## α-In2Se3-type monolayer of AlInSe2Te with Se-Al-Te-In-Se stacking from the bottom, energy zero: polar form, fourfold metal down, structure: AbCaB, sixfold metals, middle anion centred, lattice relaxed for this structure
PBEsol results
remark: not checked against measurements; rough, as the gap is nearly or fully closed; the gap closes away from the polar form, so it's sensitive to the k-mesh; the polar form is unstable
relative energy with respect to the polar structure: -177.56 meV per 5-atom cell

## O3* → O2* + O* step on the (211) facet of Ir precovered with 1.6 hfac per nm², 1.82 nm² cell, hfac: hexafluoroacetylacetonate
harmonic transition-state theory on r2SCAN+rVV10//rev-vdW-DF2 results
remark: the same calculation in rev-vdW-DF2 missed its lab check on clean surfaces' barriers; a stray imaginary mode, so a lower structure may lie near; no saddle was found on the path; may be too fast, as any rise to the separated fragments isn't counted
log10 kb (s⁻¹ per site, unit coverages) at 300 °C: -12.7

## magnesium monoxide, platinum-on-magnesium substitution (PtMg), spin state with total moment 2 μB for defect charge 0 and 1 μB for defect charge -1
HSE06 results
remark: from an extrapolated curve; such barriers missed their lab check, and real ones can be far lower
ΔEb for electron capture, q = 0 (classical, from potential energy curves along the configuration coordinate): 0.01 eV

## SiH3CH3 adsorbed on Ni/Si-terminated NiSi(111) precovered with 5.2 CH3 per nm², 1.16 nm² cell
r2SCAN+rVV10//rev-vdW-DF2 results
remark: the same calculation in rev-vdW-DF2 missed its lab check on clean surfaces
adsorption energy, with more negative values meaning stronger binding: -0.27 eV
change in adsorbate binding energy from the clean surface (positive = weakened, negative = strengthened): 0.15 eV

## O vacancy near the interface of SiO2 on Si3N4 (model 2), z = 2.2 Å into a-SiO2 (z = 0 at interface 1), bonding neighbors: 2 Si
HSE06 results
remark: one site in one model; one charge is only metastable; this method missed its lab check; includes rebonding
vertical defect level above the valence band edge of amorphous Si3N4, charge state +1 to 0: 2.80 eV
lattice relaxation energy following the vertical +1 → 0 transition: 2.88 eV
ΔQ (+1/0): 6.3 amu^½ Å

## Pt diffusion along the coincidence interface of Cu(111) with N-terminated TiN(111), matched at 4:3 surface cells, rotated by 30°, TiN strained by -2.4% and -2.4%
r²SCAN results
remark: this method missed its lab check; an idealized interface
segregation energy, E_seg, with respect to the most stable bulk site in Cu (negative for attraction): 0.01 eV

## V_O near the GeO2/Ge(111) interface, z = 1.4 Å into a-GeO2 (z = 0 at interface 1), bonding neighbors: 2 Ge
r²SCAN results
remark: one site in one model; one charge is only metastable; not converged with the cell's size; the same calculation in HSE06 missed its lab check
thermodynamic transition level ε(+2/+1) relative to the Ge valence band maximum: -0.46 eV
thermodynamic transition level ε(+1/0) relative to the Ge valence band maximum: -1.65 eV

## reaction Hf(NH3)Cp2Cl2* → Hf(NH3)Cp2Cl* + Cl* on Hf/N-terminated HfN(100)
optB88-vdW//rev-vdW-DF2 results
remark: the same calculation in rev-vdW-DF2 missed its lab check; no saddle, as the path falls straight to the products
maximum energy along the proposed reaction path, relative to the adsorbed reactant: 0.23 eV

## amorphous InZnO_x (In/Zn = 1/2), O atom (neighbours Zn at 1.98 Å (which has 4 O), Zn at 2.09 Å (4 O), In at 2.10 Å (4 O), Zn at 2.13 Å (3 O); 2.38 Å from the defect) at an O vacancy with one H 2.5 Å away (charge -1; as H on metal; the missing O was bonded to 1 In and 3 Zn; the metals nearest to the vacant site are In at 1.6 Å, Zn at 1.8 Å, Zn at 1.8 Å, Zn at 2.1 Å and In at 3.4 Å)
LAK ΔSCF on r2SCAN geometries results
remark: not checked against measurements; a learned potential made the glass; it may ionize in a larger cell; metals trap two of the electrons, and in HSE06 such forms are almost never as stable as charge +1; without the cell's charged background, about 0.2 eV higher per unit of positive charge
O 1s BE shift vs. mean O BE of the defect-free film: 0.02 eV

## β-Si3N4(0001) with 6.0 NH2 and 6.0 NH per nm², etch step (*N)2(*NH)SiBr + HCl(g) → (*N)2SiBrCl···*NH2 (HCl adding across the Si-N back bond (to *NH)), 1.50 nm² cell
rev-vdW-DF2//r2SCAN+rVV10 results
remark: not checked against measurements; other bonds change too
product energy minus the sum of the isolated reactant energies: -0.46 eV

## normal In–O bond near the Al2O3/In0.5Ga0.5As interface on the cation-terminated (001) face, 0.5 Å into the amorphous Al2O3 from interface 1, the upper cation-terminated (001) face of In0.5Ga0.5As against Al2O3, total charge 0, reaction: In-O + H2O → In-OH + H-O
r²SCAN results
remark: one path at one site in one model; not checked against measurements
Ea,fwd: 0.47 eV

## monoclinic gallium sesquioxide, chromium-on-gallium substitution (CrGa), charge state +3, at the Ga site coordinated by 4 O at 1.84–1.87 Å
r²SCAN results
2-atom average of the Ga net atomic charge (Bader) at 3.5 Å from the defect center: 2.00 e
Ga Bader charge (one atom, 3.6 Å from the defect center): 1.99 e

## near-surface O diffusion into the Sc-terminated ScSi(010) slab, axes c < a < b, the most weakly bound atom of an adsorbed layer of 10.3 O atoms/nm² (6 per cell), with the others left on the surface, from its most stable site up to 2.15 Å deep to that 2.15 to 4.3 Å deep
rev-vdW-DF2 results
remark: not checked against measurements; a whole plane shifted sideways, so it may depend on the slab's size; metastable, as a structure with another adatom moved lies lower; the saddle leads to a state with a displaced host atom; not the effective barrier, as the route passes a lower minimum that would trap the atom
ETS − EIS without zero-point energy: 0.95 eV

## hydroxylated monoclinic ZrO2(-111), with 4.5 bridging OH per nm², C atom (in C12H29N3Ta; bonded to 3 H and C; one of 7 alike) of the adsorbed product of the step O-H* + Ta(NtBu)(NEt2)3 → O-Ta(NtBu)(NEt2)2* + HNEt2, coverage 0.75 per nm²
PBEsol ΔSCF on r2SCAN+rVV10 geometries results
remark: not checked against measurements; the product may have lower forms
core-level C 1s binding-energy shift (relative to C bonded to 3 H and C in gaseous Ta(NtBu)(NEt2)3, C-C 1.53 Å): -0.45 eV

## clean tetragonal SrTiO3(001) with TiO2 as the outermost layer, etch step Br2(g) → Br (on 1 O) + Br (on 1 Ti) (Br2 breaking its Br-Br bond), surface unit cell of 1.21 nm²
r2SCAN+rVV10 results
Br-Br distance at the transition state, a bond that the reaction breaks: 2.45 angstrom
lower bound on the imaginary frequency of the transition state: 18 1/cm

## WO3 in the amorphous state, reaction W-O + NH3 → W-NH2 + H-O of one molecule with one W-O bond, at a typical 1.7 Å W–O bond, attacked W bonded to 5 O, leaving O bonded to 1 W
transition-state theory on r2SCAN+rVV10 results
remark: not checked against measurements; a learned potential made the glass; its cells are open ones, with large voids; may be several orders of magnitude too high; the search is unsure in glasses with a metal; the attacked bond doesn't fully break; no tunnelling or back reaction
log10 of the reaction rate constant k in s⁻¹ at 25 °C, starting from the molecular precursor state beside the bond: -16.1
log10 per-bond rate (s⁻¹, equilibrated with 1 bar of gas, 25 °C): -16.1

## (111) diamond surface with H coverage, reaction SiH3(g) + H* → SiH4(g) (abstraction by a radical) at a surface C atom, surface cell area 0.88 nm²
transition-state theory on rev-vdW-DF2//r2SCAN+rVV10 results
remark: r2SCAN+rVV10 missed its lab check on barriers
base-10 logarithm of the per-site rate (s⁻¹, per free site) of barrier crossing from the gas at 1 Torr and 700 °C: 2.7
base-10 logarithm of the per-site rate (s⁻¹, per free site) of barrier crossing from the gas at 1 Torr and 900 °C: 3.1
base-10 logarithm of the per-site rate (s⁻¹, per free site) of barrier crossing from the gas at 1 Torr and 1100 °C: 3.4

## amorphous In-Ga oxide (In:Ga = 3:1), O atom (bonded to 2 In and 1 Ga; 3.35 Å from the defect) at interstitial H (charge -1; as a hydroxyl; nearest metals Ga at 2.3 Å, In at 2.7 Å, In at 2.8 Å, In at 2.9 Å and In at 3.1 Å)
r²SCAN results
remark: such values missed their lab check; a learned potential made the glass; metals trap two of the electrons, and in HSE06 such forms are almost never as stable as charge +1; includes a lasting rearrangement of the glass
¹⁷O quadrupole coupling constant (C_Q): 4.48 MHz
EFG asymmetry parameter η: 0.13

## HfSiO4 in I41/amd, Y on Hf's site next to interstitial H, charge -1, spin 1/2, about C1 symmetry, nucleus: O with 1 Si at 1.65 Å and 2 Hf at 2.13 to 2.20 Å, 2.11 Å from the atom with the most spin
PBEsol on HSE06 geometries results
remark: this charge is never the stable one
a_iso(¹⁷O): -31.3 MHz
anisotropic part b of the ¹⁷O hyperfine interaction (A∥ = a_iso + 2b): -8.91 MHz
Voronoi atomic spin population ρ: 0.053 electrons

## Mo(110) (clean surface), surface Mo atom (bonded to 10 Mo, and to 2 C and Co of the adsorbate; 0.1 Å below the adsorbate-free surface's top heavy atom; one of 2 alike) beside intact adsorbed dicobalt hexacarbonyl tert-butylacetylene, coverage 0.65 × 10¹⁴ cm⁻²
r2SCAN ΔSCF on r2SCAN+rVV10 geometries results
remark: its lab check passed, but had no case like this; partly dissociated, with a bond stretched by over 18%
BE(Mo 3d5/2) relative to the Fermi edge with single-line experimental calibration: 227.38 eV
Mo 3d5/2 core-level shift with respect to the substrate line: -0.51 eV
initial-state Mo 3d5/2 chemical shift referenced to the substrate signal: -0.50 eV
final-state component of the Mo 3d5/2 CLS (referenced to the substrate line): -0.01 eV

## P at the Σ11 (332)[1-10] symmetric tilt grain boundary in fcc Cu, substituting for Cu, 0.83 solute atoms per nm²
LAK + Landauer transport results
remark: the same calculation in r2SCAN missed its lab check on pure metals' clean boundaries; may not be converged
ΔγGB (specific resistance change from the clean GB): 0.068 fΩ m²
AR: 0.255 fΩ m²
mean probability of electron backscattering at the interface: 22.2 %
Landauer G/A: 0.8716 ×10¹⁵ S/m²

## antipolar Pbca phase of Hf0.5Zr0.5O2 with 12.5% Ce substitution on the cation sublattice, epitaxial constraint: polar phase (001), biaxial strain 0%, orientation of lowest energy for this phase, 1 SQS, Hf14Zr14Ce4O64
r²SCAN results
remark: not checked against measurements
pseudocubic short-axis length: 5.089 angstrom
intermediate edge length of the pseudocubic cell: 5.105 angstrom
longest pseudocubic lattice constant: 5.305 angstrom

## Sb monomer at a close-packed step on V(110)
transition-state theory on RPBE with PBEsol's prefactor results
remark: the same calculation in r2SCAN+rVV10 missed its lab check on barriers; the prefactor is assumed, and may be tenfold off
per-path rate constant for interlayer exchange down the step at 25 °C: 2.9e+07 s⁻¹
per-path rate constant for interlayer exchange down the step at 100 °C: 2.5e+08 s⁻¹
per-path rate constant for interlayer exchange down the step at 250 °C: 3e+09 s⁻¹
per-path rate constant for interlayer exchange down the step at 400 °C: 1.2e+10 s⁻¹

## MgZnO2(Pmc21):Ga_Mg 6.25%, 1.3×10²¹ cm⁻³, ordered alloy, neutral dopants in a periodic supercell, undoped r2SCAN lattice parameters, without SOC
LAK on r2SCAN geometries results
remark: not checked against measurements
Fermi energy referenced to the CBM (RBA, dopant-free host, same electron density): 1.084 eV
DOS(EF) of the pristine host under equivalent rigid-band electron doping: 2.3e+21 per eV per cm³